Crystal; Space group; Method; Permittivity at 633 nm (ε1); Permittivity at 633 nm (ε2)
Pt₂NiNb; No. 59; DFT (r2SCAN); 13; 35